DFT results

We ran PET-MAD-S 1.6 (machine-learned potential) on ordered Sn0.25Si0.25Ge0.5 (0 1 0) (space group No. 42) (H-terminated 4.9 Å slab) and found that its excess energy per unit surface area vs. the bulk and free H2 molecules is 0.523 J/m2.
We ran r²SCAN on 4H-germanium (0001) (H-terminated 20.0 Å slab) and found that its excess energy per unit surface area vs. the bulk and free H2 molecules is 0.273 J/m2.